Simulation summary

Crystal & Space group & Method & ⟨d⟩ from the Cd site to its 6 NNs [angstrom] \\
\hline
Cd$_6$S$_3$Se$_2$Te & P2/m, monoclinic & PBEsol & 2.822 \\
CuCdS$_2$ & C2/m, monoclinic & PBEsol & 2.714 \\